Simulation summary

rhombohedral La2ZnNiO6 (#148); r2SCAN meta-GGA; density 7.19 g/cm³; energy above competing phases -34 meV/atom; cohesive energy 5.65 eV/atom
monoclinic Ge2Se3 (#14); optB86b-vdW; density 4.87 g/cm³; energy above competing phases 91 meV/atom